* H interstitial near the Si(111) interface with Si3N4, d = 0.3 Å into Si from interface 1, N-bonded (1) for q = +1, Si-bonded (1) for q = -1: HSE (remark: one site in one model; this method missed its lab check) isotropic Si-29 hyperfine coupling constant of the atom with the largest spin density, charge state 0 -99.9 MHz
* O vacancy near the interface of HfO2/SiO2 on Si(001) (model 2), d = 1.1 Å on the amorphous HfO2 side of interface 3 (second SiO2/HfO2 interface), bonded to 2 Hf and 1 Si: HSE (remark: one site in one model; this method missed its lab check) isotropic Si-29 hyperfine coupling constant of the atom with the largest spin density, charge state +1 -623.9 MHz
* Si vacancy containing added H near the interface of HfO2 with the (001) face of Si, top interface HfO2/Si(001), no. 1, 3.1 Å on the Si side: HSE (remark: one site in one model; this method missed its lab check) isotropic Si-29 hyperfine coupling constant of the atom with the largest spin density, charge state -2 -455.7 MHz
* interstitially incorporated H close to where the SiO2 film meets the Si(001) substrate in model 2, 1.4 Å into the Si from interface 1, bonded to 2 Si at charge +1, bonded to 1 Si at charge -1: HSE (remark: one site in one model; this method missed its lab check) isotropic Si-29 hyperfine coupling constant of the atom with the largest spin density, charge state 0 -284.2 MHz
* Si monovacancy in the vicinity of the Si0.75Ge0.25(110)/SiO2 interface with Si0.75Ge0.25 biaxially strained to the Si lattice parameter, 0.8 Å into Si0.75Ge0.25 from interface no. 1, site having 1 O and 3 Si atoms as bonding partners: HSE (remark: one site in one model; this method missed its lab check) isotropic Si-29 hyperfine coupling constant of the atom with the largest spin density, charge state +1 -250.1 MHz